3-layer stack of α-In2Se3 (fourfold side down) in AbBcA CaAbC BcCaB stacking, site letters run upward through the stack, cations lowercase and anions uppercase by optB86b-vdW (remark: not checked against measurements; rough, as the gap is nearly or fully closed) -> mean electrostatic potential at layer 2's atoms minus layer 1's (from the bottom) -656.3 mV, mean electrostatic potential at layer 3's atoms minus layer 2's (from the bottom) -609.6 mV
a 5-layer stack of InSe in AbbA BccB CaaC BccB AbbA stacking, sites lettered from the bottom, anions in capitals by optB86b-vdW (remark: not checked against measurements) -> mean electrostatic potential at layer 2's atoms minus layer 1's (from the bottom) 11.2 mV, mean electrostatic potential at layer 3's atoms minus layer 2's (from the bottom) -7.7 mV, mean electrostatic potential at layer 4's atoms minus layer 3's (from the bottom) 7.7 mV, mean electrostatic potential at layer 5's atoms minus layer 4's (from the bottom) -11.2 mV
6-layer stack of BN in Ab Bc Ca Ab Ca Bc stacking, site letters run upward through the stack, cations lowercase and anions uppercase by rev-vdW-DF2 (remark: not checked against measurements) -> mean electrostatic potential at layer 2's atoms minus layer 1's (from the bottom) 163.0 mV, mean electrostatic potential at layer 3's atoms minus layer 2's (from the bottom) 143.3 mV, mean electrostatic potential at layer 4's atoms minus layer 3's (from the bottom) 136.0 mV, mean electrostatic potential at layer 5's atoms minus layer 4's (from the bottom) -137.3 mV, mean electrostatic potential at layer 6's atoms minus layer 5's (from the bottom) -163.1 mV
6L WSe2 stack with AbA BcB AbA CaC BcB CaC stacking, site letters run upward through the stack, cations lowercase and anions uppercase by rev-vdW-DF2 (remark: not checked against measurements) -> mean electrostatic potential at layer 2's atoms minus layer 1's (from the bottom) -40.9 mV, mean electrostatic potential at layer 3's atoms minus layer 2's (from the bottom) 51.6 mV, mean electrostatic potential at layer 4's atoms minus layer 3's (from the bottom) 53.4 mV, mean electrostatic potential at layer 5's atoms minus layer 4's (from the bottom) 52.1 mV, mean electrostatic potential at layer 6's atoms minus layer 5's (from the bottom) -60.9 mV
a 4-layer stack of GaSe in AbbA CaaC AbbA BaaB stacking, sites lettered from the bottom, anions in capitals by optB86b-vdW (remark: not checked against measurements) -> mean electrostatic potential at layer 2's atoms minus layer 1's (from the bottom) 36.5 mV, mean electrostatic potential at layer 3's atoms minus layer 2's (from the bottom) -25.1 mV, mean electrostatic potential at layer 4's atoms minus layer 3's (from the bottom) -11.0 mV